{"compound": "Y2Te3", "space_group": "Immm, #71", "system": "spin-unpolarized", "method": "r2SCAN+rVV10", "D_calc [g/cm^3]": 5.33, "energy of cohesion [eV per atom]": 4.90}
{"compound": "Y3B4", "space_group": "Immm", "system": "no spin", "method": "r2SCAN", "V/N [Å3/atom]": 16.1}
{"compound": "NiZnAsBr", "space_group": "R-3m, #166", "method": "r2SCAN+rVV10", "calculated bandgap energy [eV]": 0.00}
{"compound": "Al2(N3)3N", "space_group": "R-3m, #166", "method": "G0W0@HSE06", "min. E_g^dir (G0W0, HSE06 start) [eV]": 5.23, "smallest vertical gap relative to the band gap E_g, both from HSE06-based G₀W₀ [eV]": 0.00}
{"compound": "La2SbSe", "space_group": "R-3m, #166", "method": "r2SCAN", "magnetic moment [μB/atom]": 0.00}
{"compound": "MoBO3", "space_group": "R-3c, #167", "method": "r2SCAN", "remark": "not an altermagnet", "current spin polarization along the optimal direction [%]": 0.00, "maximum altermagnetic splitting ΔE_max [eV]": 0.00, "average altermagnetic spin splitting [eV]": 0.000}
{"compound": "V2MoO7", "space_group": "P-1, #2", "method": "r2SCAN+U+rVV10", "D_calc [g/cm^3]": 4.88, "decomposition energy (negative if stable) [meV per atom]": 21}
{"compound": "RuMoF6", "space_group": "Imma, #74", "method": "r2SCAN+U", "largest site-resolved magnetic moment [Bohr magnetons]": 1.72, "magnetization [T]": 0.00, "E(lowest non-FM order) − E(FM) [meV per magnetic atom]": -4.8}
{"compound": "Cu2HfO4", "space_group": "P2_1/c, #14", "method": "r2SCAN", "magnetic moment [μB/atom]": 0.00}
{"compound": "Ga2V2S5", "space_group": "R3m", "system": "start: r²SCAN", "method": "spin-polarised G0W0@r2SCAN", "energy of the lowest unoccupied d state above the CBM (G0W0 from r2SCAN) [eV]": 1.26}
{"compound": "CoTa2O7", "space_group": "C2/c", "method": "r2SCAN+U+rVV10", "largest site-resolved magnetic moment [Bohr magnetons]": 2.14, "magnetization [T]": 0.00, "E(lowest non-FM order) − E(FM) [meV per magnetic atom]": -7}
{"compound": "Sr2YAlO5", "space_group": "C2/m", "method": "r2SCAN", "calculated bandgap energy [eV]": 4.08}
{"compound": "PtVSbS6", "space_group": "P312, #149", "method": "r2SCAN+rVV10", "E(lowest non-FM order) − E(FM) [meV per magnetic atom]": -39}
{"compound": "BaNi3Se4", "space_group": "P-1", "method": "r2SCAN", "magnetic moment [μB/atom]": 0.05}
{"compound": "LuFe3", "space_group": "R-3m, #166", "method": "r2SCAN", "magnetic moment [μB/atom]": 1.63}
{"compound": "Mo2O5", "space_group": "C2/c, #15", "method": "r2SCAN+U", "bulk elastic modulus [GPa]": 55}